Computed values

compound & symmetry & system & method & remark & result \\
\hline
transition structure for the gas-phase insertion reaction between SiH(CH3)3 and SiHCl to give CH3Si(CH3)2SiH2Cl & - & singlet PES & ωB97X-D3(BJ) & - & Si-H distance (breaking bond) 1.78 Å; Mayer bond order of the breaking Si–H bond 0.34; incipient Si–Si bond length 2.41 Å; Mayer BO (Si-Si, forming) 0.71; d(Si–H) of the forming bond 1.63 Å; Mayer bond order of the incipient Si···H bond 0.59 \\
R3m InGaZnO4 with 11.1% of the Zn atoms replaced by Sb (1.4×10²¹ cm⁻³) & - & host crystal with unmixed Ga and Zn layers at its undoped r2SCAN lattice constants, regularly spaced neutral dopants, without spin-orbit effects & HSE06 on r2SCAN geometries & not checked against measurements & calculated Eg (undoped host) 2.995 eV \\
reaction CoCp(CO)* → Co(CO)* + (Cp)* on Co(0001) & - & - & harmonic transition-state theory on optB88-vdW//rev-vdW-DF2 & the same calculation in rev-vdW-DF2 missed its lab check on barriers; the saddle has no imaginary mode on a rigid slab; the barrier may be far too high, as the path may not begin at the reactant's lowest pose & log10(k1/s⁻¹), forward step, T = 200 °C 5.5; log10(k1/s⁻¹), forward step, T = 300 °C 6.9; log10(k1/s⁻¹), forward step, T = 400 °C 7.8; log₁₀(k_−1/s⁻¹), reverse step, per site with θ = 1 for each reacting adsorbate, T = 300 °C 10.4 \\
3C-CSi & F-43m, #216 & Zn_C & hybrid DFT (HSE06) & - & ZPL position for electron capture by a center of charge +2 1.29 eV; E_rel (e⁻ capture at q = +2) 0.46 eV; average vibrational quantum for electron capture by a centre of charge +2 70 meV; lower-bound Huang-Rhys factor for capture of an electron by the defect with charge +2 6.6; classical energy barrier to non-radiative electron capture by the defect in charge state +2 0.37 eV; peak photon energy emitted if electron capture by the +2 charge state is radiative 0.82 eV \\
splitting of the adsorbed amidinate complex Al(CH3CH(CH2)CH3)(Me-amd) into Al(Me-amd) and CH3CH(CH2)CH3 adsorbates on CoAl(110) terminated by aluminum and cobalt & - & Me-amd: N,N'-dimethylacetamidinate & rev-vdW-DF2 & this method puts whole depositions too far uphill & reaction energy at infinite separation of the adsorbed species -0.16 eV \\
pair of neutral H and Xe atoms in vacuum & - & lowest-lying electronic state obtained & scalar-relativistic r2SCAN & - & highest occupied orbital eigenvalue εH at 0.25 Å -2.28 eV; highest occupied orbital eigenvalue εH at 0.3 Å -2.27 eV; highest occupied orbital eigenvalue εH at 0.35 Å -2.28 eV; highest occupied orbital eigenvalue εH at 0.4 Å -2.28 eV; highest occupied orbital eigenvalue εH at 0.45 Å -2.29 eV; highest occupied orbital eigenvalue εH at 0.5 Å -2.29 eV \\
amorphous InGaZnO4 (cooled at 3 K/ps) & - & O atom (bonded to 2 In and 1 Ga; 2.49 Å from the defect) at an O vacancy holding two H (charge +2; as one H on metal and a hydroxyl; the missing O was bonded to 3 In and 1 Zn; nearest metals In at 2.1 Å, In at 2.1 Å, In at 2.6 Å, Zn at 2.7 Å and Ga at 3.2 Å) & DFT (r2SCAN) & such values missed their lab check; a learned potential made the glass & NQCC C_Q for ¹⁷O 5.64 MHz; asymmetry ηQ of the quadrupole coupling tensor 0.26 \\
elementary step CH2CHCO* + * → CHCHCO* + H* on Rh(111) & - & - & optB88-vdW//rev-vdW-DF2 & not checked against measurements & reaction energy at infinite separation of the adsorbed species 0.09 eV \\
wurtzite Zn0.67Mg0.33O with Al on 8.33% of the cation sites and compensating vacancies on 4.17% of the cation sites & - & stress-free, one quasi-random Zn26Mg16Al4O48 cell, single domain & DFT-PBEsol & the same calculation in r2SCAN+rVV10 missed its lab check & d33 23.5 pm/V; d31 -9.6 pm/V; d15 -11.3 pm/V; d33,f (clamped film, along c) 11.22 pm/V \\
Sb-doped 3C-SiC (F-43m) with 3.7% of the C sites substituted (1.8×10²¹ cm⁻³) & - & periodically repeated neutral dopants, lattice constants fixed at the undoped r2SCAN values, no SOC & TASK on r2SCAN geometries & not checked against measurements & impurity potential seen by electrons 0.89 eV from EC at a crystal momentum transfer of 0.96 Å⁻¹ (rms matrix element × V_cell) 130 eV Å³ \\
zinc-blende GaP & F-43m & interstitial O, in the lowest form on its migration path & DFT (r2SCAN) & not checked against measurements & algebraically smallest eigenvalue of Pij, the elastic dipole tensor, in the 0 charge state (positive if the crystal expands) 2.5 eV; intermediate eigenvalue of the elastic dipole tensor in charge state 0 (positive for lattice expansion) 2.6 eV; largest eigenvalue of the defect force-dipole tensor at charge 0 (positive when the defect expands the lattice) 15.5 eV \\
Si nitride Si-N bond cleavage by F⁻ (Si(NH2)F2-NH2 cluster, water as solvent) & - & 3 additional explicit H₂O, etchant at 1 mol L⁻¹, associative reaction path & r2SCAN-D4/SMD//B3LYP-D4 & this method missed its lab check & Gibbs energy of the seventh transition state relative to the separated reactants (Si-N breaks, 25 °C) -6.3 kJ/mol; relative Gibbs energy of the post-reaction complex (25 °C, separated reactants as zero) -69.9 kJ mol⁻¹ \\
free-standing (011) slab of polar orthorhombic (Pca21) ZrO2 with 12 cation layers & - & polar c axis, bare surfaces, positive and negative faces defined by the polarization before relaxation & r2SCAN+rVV10 & not checked against measurements; the film left that phase as it relaxed, and what it became depends on the search & ECoN in cation layer 7 (numbered from the positive face of the polarization) 6.3; ECoN in cation layer 8 (numbered from the positive face of the polarization) 6.2; ECoN in cation layer 9 (numbered from the positive face of the polarization) 6.4; ECoN in cation layer 10 (numbered from the positive face of the polarization) 6.2; ECoN in cation layer 11 (numbered from the positive face of the polarization) 6.5; ECoN in cation layer 12 (numbered from the positive face of the polarization) 5.6 \\
gaseous TaF5(AsH3) & - & name: (arsine)pentafluorotantalum & binary-encounter-Bethe (BEB) theory on Hartree-Fock orbitals with an ωB97M-V threshold & not checked against measurements; Hartree-Fock's electronic state may differ from DFT's & peak total electron-impact ionisation cross-section 11.7 Å²; electron ionization (EI) cross-section peak energy 104 eV \\
non-crystalline In–Ga–Zn oxide with [In]:[Ga]:[Zn] = 1:1:2 & - & Ga atom (neighbours O at 1.85, 1.86 and 1.86 Å; H at 1.58 Å; nearest metal Zn at 2.89 Å; 1.58 Å from the defect) at interstitial H (charge -1; as H on metal; nearest metals Ga at 1.6 Å, Zn at 2.1 Å, Zn at 3.0 Å, In at 3.2 Å and Zn at 3.3 Å) & LAK ΔSCF on r2SCAN geometries & not checked against measurements; a learned potential made the glass; usually not the lowest form at this charge; includes a lasting rearrangement of the glass; without the cell's charged background, about 0.2 eV higher per unit of positive charge & Ga 2p core-level binding energy shift relative to the Ga average in the defect-free film -0.20 eV \\
wurtzite AlN & P63mc & B on N's site, charge +4, B relaxed off the site, like an interstitial beside a vacancy, no free-carrier scattering, averaged over directions & PBEsol (partly with r2SCAN force constants) + T-matrix and Boltzmann transport & the same calculation in r2SCAN missed its lab check on dopants that give free carriers; the defect's scattering is probably a little low & defect concentration nd that lowers κL by 10% at room temperature 2.5e+18 per cm³; defect concentration nd that lowers κL by 50% at room temperature 3.4e+19 per cm³ \\